DFT results

substitutional V on the Mo site in freestanding monolayer 2H-MoS₂ by rev-vdW-DF2 (remark: a lower bound, as the guest's own compounds aren't counted; not checked against measurements) -> formation energy of the neutral defect under Mo-rich conditions, with μ_V referenced to bcc V 0.31 eV, formation energy of the neutral defect under S-rich conditions, with μ_V referenced to bcc V -2.36 eV